Computed values

1. Co7Mo3Ti3 [R3m, rhombohedral], -0.75% biaxial strain in the (11-20) plane: GGA-PBEsol lattice parameter c 24.84 Å, crystallographic density Dx 8.866 g cm⁻³, average nearest-neighbor distance ⟨dNN⟩ 2.423 Å, min. Co–1NN distance 2.329 Å, first-shell Co bond distance (max.) 2.843 Å, lattice strain Δd/d0 of the (11-20) planes 0.552 %
2. NbVC2 [P-6m2, hexagonal]: GGA-PBE density of states N(E) averaged over approximately EF ± 0.2 eV 0.529 states/eV per atom, mean Fermi speed 4.077 10⁵ m/s
3. ordered Ta0.25Nb0.75C [Cmmm, orthorhombic]: RPBE (remark: doubtful: it includes the strain energy of another functional's geometry) ΔEf -0.64 eV atom⁻¹
4. WMo3Se8 [P-6m2]: LDA (remark: doubtful: it includes the strain energy of another functional's geometry) ΔEf -0.69 eV atom⁻¹
5. rock-salt vanadium monoxide [Fm-3m, cubic]: LDA density of states N(E) averaged over approximately EF ± 0.2 eV 1.149 states/eV per atom, mean Fermi speed 4.487 10⁵ m/s
6. SnBi4Te7 [P-3m1], -1.5% biaxial strain in the (0001) plane: LDA energy relative to the unstrained structure 3.317 meV atom⁻¹, mean in-plane normal stress in the tension-positive convention -1.119 GPa
7. scheelite-type sodium perrhenate, +3.6% biaxial strain in the (001) plane, other dimensions held: WC (remark: doubtful) harmonic average of the effective mass of holes over crystal directions 3.640 m₀
8. LuNi2B2C (lutetium nickel borocarbide) [I4/mmm, tetragonal]: MS2 V/N 10.3 Å³ per atom